loss of one H atom from adsorbed CH₂CH to the Al/Ir-terminated IrAl(110) surface, leaving C₂H₂* and H*
functional: harmonic transition-state theory on optB88-vdW//rev-vdW-DF2
remark: the same calculation in rev-vdW-DF2 missed its lab check on barriers
lg(k_fwd/s⁻¹) at 200 °C: 8.2
lg(k_fwd/s⁻¹) at 300 °C: 9.1
lg(k_fwd/s⁻¹) at 400 °C: 9.7
lg(k_rev/s⁻¹) at 300 °C, site-normalised, unit coverages: 3.0

the reaction CH3C(CH2)CH3* → CH3CCH3* + CH2* on Si-terminated tetragonal WSi2(112)
functional: harmonic transition-state theory on optB88-vdW//rev-vdW-DF2
remark: the same calculation in rev-vdW-DF2 missed its lab check on barriers
lg(k_fwd/s⁻¹) at 200 °C: -2.6
lg(k_fwd/s⁻¹) at 300 °C: 0.3
lg(k_fwd/s⁻¹) at 400 °C: 2.3
log10 of the reactive uptake coefficient per gas-surface collision at T = 300 °C: -7.1

dissociation of adsorbed H₂O into adsorbed OH and H on the O-covered, Si-terminated CoSi₂(111) surface (10.8 O nm⁻²), 1.12 nm² cell
functional: harmonic transition-state theory on RPBE//rev-vdW-DF2
remark: the surface itself rearranges; the layer rearranges into a lower form than its reference; the layer has a lower arrangement that the search missed; the barrier may be too high, as the path starts above the reactants' lowest state; counts from the reactant's rearranged layer; the top may be too high, as its layer is in a higher form than the reactant's; may include a further rebuilding of the surface; may be too fast, as any rise to the separated fragments isn't counted
lg(k_fwd/s⁻¹) at 200 °C: -4.4
lg(k_fwd/s⁻¹) at 300 °C: -1.5
lg(k_fwd/s⁻¹) at 400 °C: 0.6

surface reaction Si₃H₈_ads + Br_ads → SiH₃SiH₂SiH₂_ads + HBr_ads on Si-terminated TaSi₂(10-12)
functional: harmonic transition-state theory on optB88-vdW//rev-vdW-DF2
remark: the same calculation in rev-vdW-DF2 missed its lab check on barriers
log10 of the site-normalized forward rate constant in s⁻¹ at unit coverages, 200 °C: -1.0
log10 of the site-normalized forward rate constant in s⁻¹ at unit coverages, 300 °C: 1.7
log10 of the site-normalized forward rate constant in s⁻¹ at unit coverages, 400 °C: 3.6
lg(k_rev/s⁻¹) at 300 °C, site-normalised, unit coverages: 7.1

surface reaction NbBr₂_ads + H_ads → NbBr_ads + HBr_ads on Si-terminated NbSi₂(10-12)
functional: harmonic transition-state theory on RPBE//rev-vdW-DF2
remark: the surface itself rearranges
log10 of the site-normalized forward rate constant in s⁻¹ at unit coverages, 200 °C: 1.8
log10 of the site-normalized forward rate constant in s⁻¹ at unit coverages, 300 °C: 4.0
log10 of the site-normalized forward rate constant in s⁻¹ at unit coverages, 400 °C: 5.5

CH₃N(CH₃)CH₂CHN(CH₂)CH₂* → CH₂CHN(CH₂)CH₂* + N(CH₃)₂* on Si-terminated NiSi₂(111)
functional: harmonic transition-state theory on optB88-vdW//rev-vdW-DF2
remark: the same calculation in rev-vdW-DF2 missed its lab check on barriers
lg(k_fwd/s⁻¹) at 200 °C: 2.9
lg(k_fwd/s⁻¹) at 300 °C: 4.6
lg(k_fwd/s⁻¹) at 400 °C: 5.8
lg(k_rev/s⁻¹) at 300 °C, site-normalised, unit coverages: -3.7

the reaction N2H4* → NH2NH* + H* on Mo(110) precovered with 7.1 NH per nm², 1.12 nm² cell
functional: harmonic transition-state theory on optB88-vdW//rev-vdW-DF2
remark: the same calculation in rev-vdW-DF2 missed its lab check on clean surfaces' barriers; the layer has a lower arrangement that the search missed; the layer rearranges into a higher form than its reference, and a lower one may exist; the search may have missed a lower arrangement of the layer
lg(k_fwd/s⁻¹) at 200 °C: 7.4
lg(k_fwd/s⁻¹) at 300 °C: 8.4
lg(k_fwd/s⁻¹) at 400 °C: 9.1

ScCp2Cl dechlorination (ScCp2Cl* + Al(CH₃)₂Cl* → ScCp2* + Al(CH₃)₂Cl₂*) over Al/Sc-terminated Al₃Sc(111)
functional: harmonic transition-state theory on optB88-vdW//rev-vdW-DF2
remark: the same calculation in rev-vdW-DF2 missed its lab check on barriers; the path may rise further; only an estimate, as no saddle converged; further bonds break past the saddle
log10 of the site-normalized forward rate constant in s⁻¹ at unit coverages, 200 °C: 8.8
log10 of the site-normalized forward rate constant in s⁻¹ at unit coverages, 300 °C: 9.5
log10 of the site-normalized forward rate constant in s⁻¹ at unit coverages, 400 °C: 9.9
lg(k_rev/s⁻¹) at 300 °C, site-normalised, unit coverages: 12.7

NHNH(a) → NHN(a) + H(a) on the Cu(111) facet
functional: harmonic transition-state theory on r2SCAN+rVV10//rev-vdW-DF2
remark: the same calculation in rev-vdW-DF2 missed its lab check on barriers
lg(k_fwd/s⁻¹) at 200 °C: 1.5
lg(k_fwd/s⁻¹) at 300 °C: 3.6
lg(k_fwd/s⁻¹) at 400 °C: 5.0
lg(k_rev/s⁻¹) at 300 °C, site-normalised, unit coverages: 5.4
log10 of the reactive uptake coefficient per gas-surface collision at T = 300 °C: -1.9

the reaction cyclo[CH(O)CH2CH2CHCHCH2CH2CH]* → cod* + O* on Ru(0001), cod: 1,5-cyclooctadiene
functional: harmonic transition-state theory on RPBE//rev-vdW-DF2
lg(k_fwd/s⁻¹) at 200 °C: 5.0
lg(k_fwd/s⁻¹) at 300 °C: 6.5
lg(k_fwd/s⁻¹) at 400 °C: 7.5
lg(k_rev/s⁻¹) at 300 °C, site-normalised, unit coverages: -2.1

loss of one Cl atom from adsorbed AlClF to the Al/Co-terminated CoAl(110) surface, leaving AlF* and Cl*
functional: harmonic transition-state theory on optB88-vdW//rev-vdW-DF2
remark: the same calculation in rev-vdW-DF2 missed its lab check on barriers
lg(k_fwd/s⁻¹) at 200 °C: 10.2
lg(k_fwd/s⁻¹) at 300 °C: 10.6
lg(k_fwd/s⁻¹) at 400 °C: 10.8
lg(k_rev/s⁻¹) at 300 °C, site-normalised, unit coverages: 8.9

the reaction WO2Cl* → WOCl* + O* on W(110)
functional: harmonic transition-state theory on rev-vdW-DF2
remark: this method missed its lab check on barriers
lg(k_fwd/s⁻¹) at 200 °C: 11.3
lg(k_fwd/s⁻¹) at 300 °C: 11.6
lg(k_fwd/s⁻¹) at 400 °C: 11.8
lg(k_rev/s⁻¹) at 300 °C, site-normalised, unit coverages: 4.2

loss of one I atom from adsorbed CH₃I to the Al/Ni-terminated NiAl(110) surface, leaving CH₃* and I*
functional: harmonic transition-state theory on RPBE//rev-vdW-DF2
lg(k_fwd/s⁻¹) at 200 °C: 8.5
lg(k_fwd/s⁻¹) at 300 °C: 9.4
lg(k_fwd/s⁻¹) at 400 °C: 10.1
lg(k_rev/s⁻¹) at 300 °C, site-normalised, unit coverages: 4.2
log10 of the reactive uptake coefficient per gas-surface collision at T = 300 °C: -6.7

the reaction cyclo[CH2CH2CH2CH2CH]* → cyclo[CH2CH2CH2CHCH]* + H* on Ir(211)
functional: harmonic transition-state theory on rev-vdW-DF2
remark: this method missed its lab check on barriers
lg(k_fwd/s⁻¹) at 200 °C: 13.0
lg(k_fwd/s⁻¹) at 300 °C: 13.1
lg(k_fwd/s⁻¹) at 400 °C: 13.1
lg(k_rev/s⁻¹) at 300 °C, site-normalised, unit coverages: 4.8

reaction acac* → CH3CCHC(CH3)O* + O* on Al-terminated θ-CuAl2(001), acac: acetylacetonate
functional: harmonic transition-state theory on rev-vdW-DF2
remark: this method missed its lab check on barriers; the surface itself rearranges
lg(k_fwd/s⁻¹) at 200 °C: 11.9
lg(k_fwd/s⁻¹) at 300 °C: 12.2
lg(k_fwd/s⁻¹) at 400 °C: 12.4

elementary step Ir(CH₂CHCH₂)₂* → Ir(CH₂CHCH₂)(CH₂CCH₂)* + H* on the Si-terminated (011) surface of IrSi (axes b < a < c)
functional: harmonic transition-state theory on rev-vdW-DF2
remark: this method missed its lab check on barriers
lg(k_fwd/s⁻¹) at 200 °C: 5.0
lg(k_fwd/s⁻¹) at 300 °C: 6.5
lg(k_fwd/s⁻¹) at 400 °C: 7.6
lg(k_rev/s⁻¹) at 300 °C, site-normalised, unit coverages: 2.4

*SiI₂N(C(CH₃)(NCH₃))(CH₃) → *Me-amd + *SiI₂ on NiSi(111) (Ni/Si-term.), Me-amd: N,N'-dimethylacetamidinate
functional: harmonic transition-state theory on optB88-vdW//rev-vdW-DF2
remark: the same calculation in rev-vdW-DF2 missed its lab check on barriers; only an estimate, as no saddle converged
lg(k_fwd/s⁻¹) at 200 °C: 7.9
lg(k_fwd/s⁻¹) at 300 °C: 8.7
lg(k_fwd/s⁻¹) at 400 °C: 9.3

splitting of chemisorbed AlHF into adsorbed AlF and a hydrogen adatom on Al-terminated Al₃Ti(110)
functional: harmonic transition-state theory on optB88-vdW//rev-vdW-DF2
remark: the same calculation in rev-vdW-DF2 missed its lab check on barriers
lg(k_fwd/s⁻¹) at 200 °C: 9.0
lg(k_fwd/s⁻¹) at 300 °C: 9.8
lg(k_fwd/s⁻¹) at 400 °C: 10.4
lg(k_rev/s⁻¹) at 300 °C, site-normalised, unit coverages: 11.0

the reaction Al(N(CH3)2)I* → Al(N(CH3)2)* + I* on Al-terminated γ-TiAl(110)
functional: harmonic transition-state theory on optB88-vdW//rev-vdW-DF2
remark: the same calculation in rev-vdW-DF2 missed its lab check on barriers; the saddle has no imaginary mode on a rigid slab
lg(k_fwd/s⁻¹) at 200 °C: 4.7
lg(k_fwd/s⁻¹) at 300 °C: 6.1
lg(k_fwd/s⁻¹) at 400 °C: 7.0
lg(k_rev/s⁻¹) at 300 °C, site-normalised, unit coverages: 12.4

splitting of chemisorbed CH₃CC into adsorbed CH₂CC and a hydrogen adatom on Al-terminated Al₃Ta(110)
functional: harmonic transition-state theory on r2SCAN+rVV10//rev-vdW-DF2
remark: the same calculation in rev-vdW-DF2 missed its lab check on barriers
lg(k_fwd/s⁻¹) at 200 °C: -1.4
lg(k_fwd/s⁻¹) at 300 °C: 1.0
lg(k_fwd/s⁻¹) at 400 °C: 2.7
lg(k_rev/s⁻¹) at 300 °C, site-normalised, unit coverages: 5.3

reaction RhCp(CO)* → Rh(CO)* + (Cp)* on Al/Rh-terminated RhAl(110)
functional: harmonic transition-state theory on RPBE//rev-vdW-DF2
lg(k_fwd/s⁻¹) at 200 °C: 2.2
lg(k_fwd/s⁻¹) at 300 °C: 4.1
lg(k_fwd/s⁻¹) at 400 °C: 5.5
lg(k_rev/s⁻¹) at 300 °C, site-normalised, unit coverages: 10.2

decomposition of adsorbed CH₂NH₂ to adsorbed CH₂NH and adsorbed H on the silicon-terminated (10-11) face of hexagonal MoSi₂
functional: harmonic transition-state theory on optB88-vdW//rev-vdW-DF2
remark: the same calculation in rev-vdW-DF2 missed its lab check on barriers; the surface itself rearranges
lg(k_fwd/s⁻¹) at 200 °C: 5.2
lg(k_fwd/s⁻¹) at 300 °C: 6.6
lg(k_fwd/s⁻¹) at 400 °C: 7.6

Ta(HI)(NH)I₂* → Ta(NH)I₂* + HI* on TaN(10-11) (ε phase, N-term.)
functional: harmonic transition-state theory on r2SCAN+rVV10//rev-vdW-DF2
remark: the same calculation in rev-vdW-DF2 missed its lab check on barriers; only an estimate, as no saddle converged
lg(k_fwd/s⁻¹) at 200 °C: 11.4
lg(k_fwd/s⁻¹) at 300 °C: 11.6
lg(k_fwd/s⁻¹) at 400 °C: 11.7
lg(k_rev/s⁻¹) at 300 °C, site-normalised, unit coverages: 2.1

the reaction NH3* + I* → NH2* + HI* on Ni-terminated δ-Ni2Si(100) (axes b < a < c)
functional: harmonic transition-state theory on rev-vdW-DF2
remark: this method missed its lab check on barriers
log10 of the site-normalized forward rate constant in s⁻¹ at unit coverages, 200 °C: -7.2
log10 of the site-normalized forward rate constant in s⁻¹ at unit coverages, 300 °C: -3.8
log10 of the site-normalized forward rate constant in s⁻¹ at unit coverages, 400 °C: -1.5
lg(k_rev/s⁻¹) at 300 °C, site-normalised, unit coverages: 9.9